Simulation summary

[DFT (r2SCAN)] Zn diffusion along the Σ9 (114)[1-10] symmetric tilt grain boundary in bcc Mo (remark: this method missed its lab check): substitutional Zn energy relative to the most stable Zn site there = 0.00 eV, energy of the Zn–vacancy complex on Mo sites above the most stable Zn configuration there = 1.55 eV, Zn interstitial(cy) energy relative to the Zn ground-state configuration there = 1.11 eV
[DFT (r2SCAN)] Zn diffusion along the Σ5 (001) twist GB in fcc Cu (remark: this method missed its lab check): substitutional Zn energy relative to the most stable Zn site there = 0.00 eV, energy of the Zn–vacancy complex on Cu sites above the most stable Zn configuration there = 0.54 eV, Zn interstitial(cy) energy relative to the Zn ground-state configuration there = 0.65 eV